First-principles data

| crystal | space group | theory | enthalpy of mixing ΔH_mix from the P4mm end members RbNaMg₂As₂ and RbNaZn₂As₂ [meV per atom] |
|---|---|---|---|
| ordered Rb₀.₅Na₀.₅Mg₀.₇₅Zn₀.₂₅As | Fmm2 | BLYP | -5.735 |